DD-PBE0 gives H interstitial in an amorphous In-Hf mixed oxide (In:Hf = 5:1 by moles of metal) (structure 1, 155 atoms per cell) (remark: a learned potential made the glass; the activation energy is too high, to judge by measurements on In-Ga-Zn oxides) a long-range Em from the lowest-energy site in the +1 charge state of 1.44 eV.